Calculated properties

At the DFT-PBEsol level, an ordered alloy with Ti substituting for 1 of 16 Si atoms in Si (space group Fd-3m) (cell formula Si₁₅Ti, SG F-43m, charge 0, shear plane (111), shear direction [11-2], other σ_ij = 0) (remark: not checked against measurements; the structure may change to another form before the highest stress; the pure host may fail in another way; the functionals may not fail in the same way; earlier instabilities weren't tested) shows a change in ideal shear strength relative to the pure host of -51.7 %.